Simulation summary

Crystal	Space group	System	Functional	Remark	Result
BiSbTe3	P-1	neutral Bi-on-Sb antisite, 30-atom cell, from the pure elements	PBEsol+D3(BJ)	doubtful: it includes the strain energy of another functional's geometry	ΔE_f -0.30 eV
K5Ba2Sb3	-	film with its surfaces parallel to the (100) planes, about 9 Å thick (on the ordered crystal's own axes), with Rb for the outermost K	DFT-LDA	-	work function Φ 1.78 eV
ZrAsPS6	Pm	-	GGA-PBE	-	bulk modulus K 17 GPa
WMo3S8	Pmm2	P substituting for S (site 3 of 4), 1 in 16	PBE+D3(BJ)	-	unit-cell parameter a 3.163 Å; b 11.89 Å; cell parameter along the c axis 5.475 Å; average distance from the dopant site to its 3 nearest neighbors 2.416 Å; relative change in volume per atom -1.083 %